Calculated properties

Calculations on the reaction Al(CH3)2Cl* → Al(CH3)2* + Cl* on Al-terminated θ-CuAl2(001) precovered with 8.2 Cl per nm² (1.46 nm² cell) with RPBE//rev-vdW-DF2 (remark: the surface itself rearranges; the layer rearranges into a higher form than its reference, and a lower one may exist; only an estimate, as no saddle converged; the reactant is unbound in this method, so this means little) yield an activation barrier from the adsorbed reactant of 2.63 eV.